{"compound": "wurtzite beryllium oxide", "system": "Ti at an interstitial site", "method": "hybrid DFT (HSE06)", "remark": "the guest may have taken a host atom's site", "distance from the Ti atom to its nearest neighbour, O (charge +3) [Å]": 1.83, "distance from the Ti atom to its nearest neighbour, O (charge +2) [Å]": 1.88, "distance from the Ti atom to its nearest neighbour, O (charge 0) [Å]": 1.96}